First-principles data

According to r2SCAN meta-GGA, La_i^0 in rhombohedral LaY4 (R-3m) (35 atoms per supercell) has a maximum host-atom displacement of 0.537 angstrom.

According to r2SCAN meta-GGA, Cd_i^0 in rhombohedral MgCd3SeTe3 (R3m) (32 atoms per supercell) has a maximum host-atom displacement of 0.161 angstrom.